DFT results

Within DFT (r2SCAN), Ca6AuIn2 (P42/mnm) is found to have a width of hyperbolic range of 0.00 eV and a mean interband ε2 from 800 to 2500 nm of 45.

Within DFT (r2SCAN), monoclinic MgPd₃Al₉ (C2/m) is found to have a width of hyperbolic range of 0.00 eV and a mean interband ε2 from 800 to 2500 nm of 65.

Within DFT (r2SCAN), tetragonal YRhSi₃ (I4mm) is found to have a width of hyperbolic range of 0.00 eV and a mean interband ε2 from 800 to 2500 nm of 32.

trigonal Sr₃Au₆Sn₂Si (P3̄m1) was studied in DFT (r2SCAN), where its width of hyperbolic range equals 0.00 eV and its mean interband ε2 from 800 to 2500 nm equals 27.

tetragonal Ta₂NbRu (P4/mmm) was studied in DFT (r2SCAN), where its width of hyperbolic range equals 0.00 eV and its mean interband ε2 from 800 to 2500 nm equals 48.

Within DFT (r2SCAN), hexagonal HfNbB₄ (P6/mmm) is found to have a width of hyperbolic range of 0.00 eV and a mean interband ε2 from 800 to 2500 nm of 26.

Within DFT (r2SCAN), tetragonal SrRh₄Sn₂ (P4₂/mnm) is found to have a width of hyperbolic range of 0.00 eV and a mean interband ε2 from 800 to 2500 nm of 36.

SrAu2Sn (Pnma) was studied in DFT (r2SCAN), where its width of hyperbolic range equals 0.00 eV and its mean interband ε2 from 800 to 2500 nm equals 32.

Within DFT (r2SCAN), tetragonal VRh₆Sn (P4/mmm) is found to have a width of hyperbolic range of 0.00 eV and a mean interband ε2 from 800 to 2500 nm of 62.

ScPd4Zn3 (R-3m) was studied in DFT (r2SCAN), where its width of hyperbolic range equals 0.00 eV and its mean interband ε2 from 800 to 2500 nm equals 20.

rhombohedral BaSrNiCu (R3m) was studied in r2SCAN+rVV10, where its width of hyperbolic range equals 0.00 eV and its mean interband ε2 from 800 to 2500 nm equals 25.

Within DFT (r2SCAN), monoclinic Mg₂Rh₃Ga₂ (C2/m) is found to have a width of hyperbolic range of 0.00 eV and a mean interband ε2 from 800 to 2500 nm of 30.

La3MgPt2AuIn2 (Amm2) was studied in DFT (r2SCAN), where its width of hyperbolic range equals 0.00 eV and its mean interband ε2 from 800 to 2500 nm equals 33.

Within DFT (r2SCAN), tetragonal VRuRh₆ (P4/mmm) is found to have a width of hyperbolic range of 0.00 eV and a mean interband ε2 from 800 to 2500 nm of 97.

Within DFT (r2SCAN), trigonal BaMgPd₂Zn₂ (P3̄m1) is found to have a width of hyperbolic range of 0.00 eV and a mean interband ε2 from 800 to 2500 nm of 29.

Pt2Te3Se (C2/m) was studied in r2SCAN+rVV10, where its width of hyperbolic range equals 0.00 eV and its mean interband ε2 from 800 to 2500 nm equals 35.